When rhombohedral Al₈As₃Sb₅ [R3m, #160] is calculated with OFR2, the harmonic mean of the directional hole effective masses is 0.243 m0.

We ran MS2 on tetragonal AgAlSnTe₄ [I4̄, #82] and found that its harmonic mean of the directional hole effective masses is 0.259 m0.